According to r²SCAN, NiAs-type BeTe [P63/mmc] has an E_f of 0.09 eV atom⁻¹.

According to r²SCAN, orthorhombic Hf3BN2 [Cmcm] has a mass density of 13.24 g/cm3, a formation energy with respect to competing phases of 46 meV per atom, an atomisation energy per atom of 7.39 eV atom⁻¹ and a density of states at the Fermi energy of 0.29 per eV per atom.